DFT results

[vdW-DF3-opt2] PtTe5 (P2/m), (100) surface, 15.3 Å film: theoretical band gap Eg = 0.0 eV
[PBEsol] ZnInNO (Pmc2_1): theoretical band gap Eg = 0.0 eV